First-principles data

With PBEsol + spin-orbit coupling + Landauer transport, we obtain for the antiphase boundary on (0 1 1) with displacement vector 1/2[1 0 0] in fluorite AuAl2 (remark: the same calculation in r2SCAN missed its lab check on pure metals' clean boundaries) a specific resistance of 0.694 fΩ m², a mean electron reflectance of 31.5 % and a conductance per area from the Landauer formula of 0.4544 ×10¹⁵ S/m².
Calculations on h-BN-like Al0.83Sc0.17N with 8.33% Gd substitution on the cation sublattice, layers constrained to be planar (stress-free, one quasi-random Al36Sc8Gd4N48 cell) with r²SCAN+rVV10 yield a mean Al charge state from Bader partitioning, positive for electron loss of 2.51 e, a mean Gd charge state from Bader partitioning, positive for electron loss of 1.84 e, a mean Sc charge state from Bader partitioning, positive for electron loss of 1.88 e and a mean N charge state from Bader partitioning, positive for electron loss of -2.35 e.
With r²SCAN+rVV10 on rescaled rev-vdW-DF2 geometries, we obtain for a single N_Si defect 0.5 Å beneath the Si-terminated t-MoSi2(112) surface (N relaxes off the site) (remark: the same calculation in rev-vdW-DF2 missed its lab check on pure metals; metastable, as a structure with a displaced host atom lies over 1 eV lower) a reaction energy of N-for-Si substitution by NH3 gas, with 3/2 H2(g) and solid Si as by-products of 2.26 eV and a seg. energy (ref. like site at depth 4.4 Å, negative favors this site) of -1.90 eV.
With r²SCAN on HSE06 geometries, we obtain for the O-O pair (O_{i}–O_{i}) in quartz (SiO2) in P3221, trigonal (charge -1, spin 1/2, about C1 symmetry, nucleus: O with 1 O at 1.31 Å and 1 Si at 2.03 Å, part of the defect and with the most spin) a N↑ − N↓ in the atom's Voronoi cell of 0.505 electrons.
With DFT (PBEsol), we obtain for Pca21-phase ZrO2 with tin on 6.25% of its cation sites and charge-uncompensated vacancies on 3.12% of its O sites (stress-free, one quasi-random Zr30Sn2O62 cell, uniform polarization reversal with oxygen crossing the cation planes, through Pbcm) (remark: the same calculation in r2SCAN+rVV10 missed its lab check; real films switch at far lower fields) an intrinsic coercive field from the maximum slope of the switching path, forward of 12.5 MV/cm and an intrinsic E_c from the steepest slope of the path (backward) of 12.6 MV/cm.
With RPBE, we obtain for the Σ33 (441)[1-10] symmetric tilt grain boundary in CsCl-type RuAl (remark: not checked against measurements) a grain-boundary energy, γ_GB of 1.507 J/m².
Calculations on initially bare rutile TiO2(110), after adsorbing 3.5 HCl per nm² (1.15 nm² cell) with r²SCAN+rVV10 (remark: a rebuilt layer, which a real surface needn't reach; from a provisional projection; sensitive to the slab's thickness) yield an initial mean ICOHP of intact Ti–O backbonds, surface Ti later bonded to 1 added Cl of -4.26 eV and an average Ti-O back-bond ICOHP after surface modification (unbroken bonds, surface Ti with 1 added Cl) of -4.28 eV.
With r²SCAN+rVV10 on rescaled rev-vdW-DF2 geometries, we obtain for the RhAl(110) slab with one N atom substituted at the Rh site 0.2 Å below its Al/Rh-terminated surface (N relaxes off the site) (remark: the same calculation in rev-vdW-DF2 missed its lab check on pure metals; metastable, as the impurity lies lower away from the site) a reaction energy of N-for-Rh substitution by NH3 gas, with 3/2 H2(g) and solid Rh as by-products of 3.23 eV and a seg. energy (ref. like site at depth 4.3 Å, negative favors this site) of -1.19 eV.
With r²SCAN+rVV10//rev-vdW-DF2, we obtain for the elementary step *AlF → *Al + *F on Rh(211) (remark: this method puts whole depositions too far uphill; the slab's lower magnetic state isn't used) a reaction energy for separately adsorbed reactants and products of 1.23 eV.
With HSE06 (partly with r²SCAN force constants) + T-matrix, we obtain for a Zn atom occupying a Cd lattice site (Zn_{Cd}) in zincblende CdTe in F-43m, cubic (neutral) (remark: not checked against measurements; a lower structure may have been missed; this charge state may not be the stable one) a phonon frequency at the scattering resonance of 1.7 THz.
With r²SCAN on r²SCAN+rVV10 geometries, we obtain for an O atom (in C9H10O3Ru; bonded to C) of reacted tricarbonyl(2,3-dimethylbutadiene)ruthenium (split into C8H10O2Ru (on Ru) and CO (on Ru)) on bare Ru(0001) (coverage 0.99 per nm²) (remark: other products may be lower) a ground-state q_Bader(O) of -1.14 e.
With HSE06 ΔSCF on r²SCAN+rVV10 geometries, we obtain for a surface Hf atom (bonded to 5 O, and to F of the adsorbate; 1.1 Å below the adsorbate-free surface's top heavy atom) beside reacted F2 (split into 2 × F (on Hf)) on clean (-111)-oriented monoclinic HfO2 surface (coverage 0.76 per nm²) (remark: its lab check passed, but had no case like this; its calibration, in a metal, may not carry over; other products may be lower; less sure for a transition metal in a compound) a Hf 4f7/2 BE (vs. E_vac of the adsorbate-free surface, one-point calibration to experiment) of 21.79 eV.
With RPBE on PBEsol geometries, we obtain for Mo_Al at the 1/2⟨110⟩ edge dislocation in Al in Fm-3m, cubic (Burgers vector 1/2⟨110⟩, line along ⟨112⟩, glide plane (111), one defect per 9.8 Å of line) (remark: the same calculation in r2SCAN missed its lab check; only the best place tried, as it's hardly bound or is repelled) a binding energy to the dislocation (positive = attractive) of -0.03 eV.
Calculations on the vacancy-H pair (V_{O}–H_{i}) in InGaZnO4 in P2/m, monoclinic (with its cations ordered, on the O site with 3 In + 1 Zn neighbours at a mean 2.12 Å, net spin 1 μB at charge +2 and 0 μB at charge +1, in a metastable form at charge +1) with DD-r²SCAN (remark: one charge is never the lowest (negative U); the pair isn't bound at some charges) yield a charge-state transition level (2+/+) referenced to the VBM of 2.92 eV and a charge-state transition level (2+/+) under the CBM of 1.16 eV.
Calculations on Pca2₁ ZrO2 with 3.12% Ca on cation sites, compensated by vacancies on 1.56% of O sites ((111) film at 0% biaxial strain, one quasi-random Zr31CaO63 cell, uniform polarization reversal with oxygen crossing the cation planes, through Pbcm) with DFT (PBEsol) (remark: the same calculation in r2SCAN+rVV10 missed its lab check; real films switch at far lower fields) yield an intrinsic coercive field from the maximum slope of the switching path, forward of 16.2 MV/cm and an intrinsic E_c from the steepest slope of the path (backward) of 15.0 MV/cm.
Calculations on the gas-phase dissociative ionization e⁻ + IrO2Cl → IrOCl⁺ + O + 2 e⁻ with B2GP-PLYP-D3(BJ)//ωB97X-D3(BJ) (remark: not checked against measurements; spin-contaminated) yield a thermochemical threshold E_th(0 K) of 15.25 eV.
With harmonic transition-state theory on r²SCAN+rVV10//rev-vdW-DF2, we obtain for the reaction Si2H6* → 2 SiH3* on Si-terminated CoSi2(111) precovered with 16.1 Si per nm² (1.12 nm² cell) (remark: the same calculation in rev-vdW-DF2 missed its lab check on clean surfaces' barriers) a decadic logarithm of the forward rate coefficient in s⁻¹ at 200 °C of 1.9, a decadic logarithm of the forward rate coefficient in s⁻¹ at 300 °C of 3.6, a decadic logarithm of the forward rate coefficient in s⁻¹ at 400 °C of 4.9, a log10 of the backward rate constant in site⁻¹ s⁻¹ at 300 °C and unit coverages of -8.8 and a log10 of the probability of reaction per surface impingement from the gas at 300 °C of -8.7.
With r²SCAN+rVV10, we obtain for the reaction [C6H4N3]* + MoCl5 → Cl* + [C6H4N3]MoCl4 at a full inhibitor layer of benzotriazole (bound by benzotriazole + OH* → C6H4N3* + H2O; 3.6 per nm²) on amorphous Al2O3 surface with an OH density of 7.2 nm⁻² (1.11 nm² cell) (remark: not checked against measurements; one patch of a glass that a learned potential made; the slab has a lower form) a net reaction energy with reactants and products at infinite separation of 0.64 eV.
With rev-vdW-DF2, we obtain for Ag in place of one Si atom 3.0 Å below the Si-terminated NiSi2(111) surface (remark: this method missed its lab check on pure metals) a formation energy of substitutional Ag on the Si site (referenced to the elemental solids) of 0.59 eV and a seg. energy (ref. like site at depth 4.6 Å, negative favors this site) of 0.06 eV.
Calculations on MoHCp2 adsorbed on Mo/N-terminated β-Mo2N(001) with rev-vdW-DF2 (remark: this method missed its lab check) yield an E_f [reference phases: Mo(s), CH4(g), H2(g)] of 8.61 eV.
Calculations on the gas-phase dissociative electron attachment e⁻ + Ta(NtBu)(NMe2)2 → Ta(NMe2)2⁻ + NtBu with PBE0-D3(BJ)//ωB97X-D3(BJ) (remark: not checked against measurements) yield a thermochemical threshold E_th(0 K) of 5.77 eV.
With HISS, we obtain for a Re atom occupying a Si lattice site (Re_{Si}) in beta-Si3N4 (net spin 2 μB at charge -5 and 1 μB at charge -6) (remark: an unsure charge correction; such values missed their lab check) a reorganisation energy λ for q = -5, starting at the q = -6 equilibrium geometry of 0.76 eV, a dimensionless Huang–Rhys coupling constant S for the defect relaxing in charge state -5 from its charge -6 geometry of 13, an effective phonon energy ħΩ in charge state -5, along the -5/-6 configuration coordinate of 47 meV, a reorganisation energy λ for q = -6, starting at the q = -5 equilibrium geometry of 0.83 eV, a dimensionless Huang–Rhys coupling constant S for the defect relaxing in charge state -6 from its charge -5 geometry of 14 and an effective phonon energy ħΩ in charge state -6, along the -5/-6 configuration coordinate of 49 meV.
With HSE06 ΔSCF, we obtain for an O atom (bonded to 1 Si at 1.61 Å and 1 Hf at 1.95 Å with an angle of 145°; 0.7 Å into the amorphous HfO2 from the interface) in a stack of model 2 of the amorphous HfO2/amorphous SiO2 heterostructure (remark: atoms' shifts narrowly missed their lab check; one small model of the interface) an O 1s core-level shift with respect to the mean binding energy in the a-HfO2 interior of -0.22 eV.
With ωB97M-V//ωB97X-D3(BJ), we obtain for gaseous Al(OH) (name: hydroxoaluminium) an Al 3s contribution to the hole orbital after ionisation without geometry relaxation of 79 %, an Al 3p contribution to the hole orbital after ionisation without geometry relaxation of 11 % and a r_rms of the orbital vacated on vertical ionisation of 1.6 Å.
Calculations on an In atom (neighbours O at 2.12, 2.20, 2.22, 2.25, 2.28 and 2.33 Å; nearest metal Zn at 3.15 Å; 4.9 Å from the defect) at an O vacancy (charge +1; the missing O was bonded to 2 In and 2 Ga; nearest metals In at 2.0 Å, In at 2.4 Å, Ga at 2.4 Å, Ga at 2.7 Å and Zn at 3.1 Å) in amorphous In-Ga-Zn oxide (In:Ga:Zn = 2:3:1) with r2SCAN meta-GGA (remark: a learned potential made the glass; it may ionize in a larger cell; this form is never the stable one in HSE06) yield a local s spin magnetization inside the PAW sphere of 0.005 electrons, a p-electron spin moment of the atom within its PAW sphere of 0.001 electrons and a local d spin magnetization in the PAW sphere of 0.000 electrons.
Calculations on a slab model of the orthorhombic Pca21 ZrO2 (001) surface (free-standing, 4 cation layers) (polar axis c, with 1 × (OH⁻ added on the positive face and H⁺ added on the negative face) per 27 Å² cell) with r²SCAN+rVV10 (remark: not checked against measurements) yield a mean cation–O bond length for 2-coordinate O on the negatively polarized surface of 2.01 Å, an avg. O Bader charge (bound to 2 cations, negative polar face) of -1.24 e, a mean cation–O bond length for 3-coordinate O on the negatively polarized surface of 2.17 Å, an avg. O Bader charge (bound to 3 cations, negative polar face) of -1.35 e, a mean distance from OH to its 2 neighboring cations at the surface with negative polarization charge of 2.19 Å and a Bader charge averaged over OH species bonded to 2 cations at the surface with negative bound charge of -0.68 e.
With a collision-limit estimate on PBE0-D3(BJ), we obtain for the gas-phase reaction InBr3(OH2) → InBr3 + H2O (remark: not checked against measurements) a maximum possible log10 k∞ at 200 °C, k∞ in s⁻¹ of 8.9, a maximum possible log10 k∞ at 300 °C, k∞ in s⁻¹ of 10.2 and a maximum possible log10 k∞ at 400 °C, k∞ in s⁻¹ of 11.1.
With r²SCAN + transition-state theory, we obtain for interstitial hydrogen in amorphous indium gallium zinc oxide (In:Ga:Zn = 1:3:6) (154-atom sample no. 3) (remark: a learned potential made the glass; not checked against measurements) a D(H⁺)/D(D⁺) at 100 °C of 3.0, a D(H⁺)/D(D⁺) at 200 °C of 2.4, a D(H⁺)/D(D⁺) at 300 °C of 2.1 and a D(H⁺)/D(D⁺) at 400 °C of 1.8.
With HSE06 hybrid DFT, we obtain for Ni5Al3 in Cmmm, orthorhombic (r2SCAN structure, axes c < a < b) an average Fermi velocity of 6.02 ×10⁵ m/s.
Calculations on an Ag atom occupying a Ti lattice site (Ag_{Ti}) in C54-TiSi2 with DFT (PBEsol) (remark: not checked against measurements) yield a minimum principal component of the elastic dipole tensor (positive = expansive) of 0.7 eV, a P_2, elastic dipole tensor eigenvalue with P_1 ≤ P_2 ≤ P_3 (positive for expansion) of 4.5 eV and a maximum eigenvalue of the elastic dipole tensor P_ij (positive = expansive) of 5.4 eV.
Calculations on a recoiling Si atom in Si in Fd-3m (bonded to 4 Si, 144-atom cell at 0 K, kicked along [0.83 -0.98 -1], 5° from pointing at a bonded neighbour, on a line that passes 0.2 Å from the Si atom 2.4 Å ahead, one trajectory after a recoil of 14.3 eV) with r2SCAN meta-GGA (remark: not checked against measurements) yield a trajectory's peak potential energy above that of the defect-free crystal of 11.28 eV.
With DFT (PBEsol), we obtain for Hf2Si in I4/mcm, tetragonal (r2SCAN structure) a product of bulk resistivity and electron mean free path for current along a, with constant mean free path of 29.9 ×10⁻¹⁶ Ω m², a (ρ₀λ)_c, constant mean free path of 11.0 ×10⁻¹⁶ Ω m² and a ρ·λ (constant-MFP model, with ρ taken as 3/Tr σ) of 19.0 ×10⁻¹⁶ Ω m².